- rhombohedral PdAu [R3̄m, no. 166]: DFT (r2SCAN) density of electronic states g(E) within roughly 0.2 eV on either side of the Fermi level 0.604 states/eV per atom, ⟨vF⟩ 5.245 10⁵ m/s, Drude plasma energy ħω_p averaged over directions 6.006 eV, basal-plane Drude plasma energy ħω_p 6.135 eV, Drude plasma energy ħω_p along the c axis 5.739 eV, direction-averaged ρλ 9.576 10⁻¹⁶ Ω m²
- orthorhombic Ta₂WMoAs₄ [Amm2, no. 38], on the lattice of Ta2WMoP4: LAK density of electronic states g(E) within roughly 0.2 eV on either side of the Fermi level 0.336 states/eV per atom
- Ca2PtAuN [P4/mmm]: OFR2 density of electronic states g(E) within roughly 0.2 eV on either side of the Fermi level 0.448 states/eV per atom
- CaCd5P4 [P-3m1], on the lattice of CaMg5P4: DFT-PBEsol density of electronic states g(E) within roughly 0.2 eV on either side of the Fermi level 0.092 states/eV per atom
- orthorhombic NbW [Cmmm, no. 65]: rSCAN density of electronic states g(E) within roughly 0.2 eV on either side of the Fermi level 0.633 states/eV per atom, ⟨vF⟩ 7.414 10⁵ m/s
- tetragonal ScPt₂Ag [P4/mmm, no. 123]: PBEsol+SOC (remark: doubtful) density of electronic states g(E) within roughly 0.2 eV on either side of the Fermi level 0.321 states/eV per atom, ⟨vF⟩ 3.617 10⁵ m/s
- orthorhombic Hf₅Mo [Cmmm, no. 65]: HISS density of electronic states g(E) within roughly 0.2 eV on either side of the Fermi level 0.652 states/eV per atom
- trigonal LaInSi₂ [P3̄m1, no. 164], -4.5% biaxial strain in the (11-20) plane: AM05 density of electronic states g(E) within roughly 0.2 eV on either side of the Fermi level 0.341 states/eV per atom